Crystal; Space group; Case; Method; Remark; Elastic Debye temperature [K]; measured
Co; Fm-3m; -; PBEsol; -; 544.0; Debye temperature = 410 K (cubic)
VAgS₂; #12; -; MACE-MPA-0 (machine-learned potential); -; 312.2; -
ordered AgScTe₀.₅Se₁.₅; #42; with the lattice vectors of Ag₂In₂TeSe₃; PBEsol; -; 137.3; -
TaBiSe₄; #15; -; PET-MAD-S 1.6 (machine-learned potential); doubtful: it relaxed to a cell whose proportions differ from the given one's by over 8%; 166.5; -
AgSrSeCl; #129; -; PBE; -; 198.0; -
MgRb₂C₂O₆; #166; -; PBEsol; -; 367.6; -
ordered Sn₀.₂Ge₀.₄Si₀.₄; #8; -; GFN1-xTB (tight binding); -; 311.9; -
Y2O3; P21/m; -; MACE-MPA-0 (machine-learned potential); -; 360.2; Y2O3 (Ia-3): Debye temperature = 460 K (approximate)
ordered In₀.₅Ga₀.₅As; #8; -; MACE-MPA-0 (machine-learned potential); -; 241.2; -
wurtzite AlSb; -; -; PBE; -; 280.2; AlSb (zincblende, F-43m): Debye temperature = 292 K (300 K)
CaPbF₄; #166; -; PBE+D3(BJ); -; 291.2; -
SnGeSi4N8; Pm; -; PET-OMAD-S (machine-learned potential); -; 628.0; -
wurtzite GaAs; P63mc; -; r²SCAN+D3(BJ); -; 347.6; GaAs (zinc blende, F-43m): Debye temperature = 360 K (calorimetric)
ordered Zr₀.₅Ti₀.₅PdSn; #115; -; PBE; -; 310.1; -
In₃PAsSb; #44; -; MACE-MPA-0 (machine-learned potential); -; 212.3; -
TiPN₃; #38; -; AM05; -; 653.6; -